Simulation summary

- C2Hf5N6Zr3 (space group Pm, No. 6): DFT-LDA (remark: doubtful: it includes the strain energy of another functional's geometry) Hf4CN3–Zr4CN3 mixing energy (R-3m endmembers as reference) 5.218 meV/atom